Crystal	Symmetry	Functional	Field gradient Vzz (Co) [×10²¹ V/m²]	Field gradient's asymmetry (Co)	Quadrupole coupling size (Co) [MHz]	Highest NQR line (Co) [MHz]	Field gradient Vzz (V) [×10²¹ V/m²]	Field gradient's asymmetry (V)
CoV2O6·2H2O	Pnma	r2SCAN+U	9.16	0.77	93.0	18.7	-4.01	0.30